Simulation summary

Calculations on the reaction Si-H* + SiMe3(OMe) → Si-SiMe3* + MeOH (ligand exchange on a hydrogen-ended surface) on Si(100) (2×1) surface with two H per dimer, one on each dimer atom (1.18 nm² cell) with rev-vdW-DF2//r²SCAN+rVV10 (remark: not checked against measurements) yield an adsorption energy prior to reaction, negative for binding of -0.35 eV, a reaction energy ΔE, separated reactants → separated products of 0.57 eV, a product-complex energy relative to the separated reactants (products adsorbed, not yet desorbed) of 0.33 eV and a desorption energy of the gaseous product of 0.23 eV.
Calculations on the reaction O-H* + WF6 → O-WF5* + HF (first ligand exchange) on amorphous SiO2 surface with 4.1 OH groups per square nanometer (1.45 nm² cell) with HSE06-D3(BJ)//r²SCAN+rVV10 (remark: not checked against measurements; one patch of a glass that a learned potential made) yield an adsorption energy prior to reaction (negative values indicate binding) of -0.65 eV, an overall reaction energy ΔE (isolated reactants → isolated products) of 0.04 eV, an E_rxn at the preferred site among those considered (non-interacting reactants to non-interacting products) of -0.41 eV, a reaction energy ΔE from non-interacting reactants to adsorbed products, desorption not included of -0.41 eV and a desorption energy of the gas-phase product of 0.46 eV.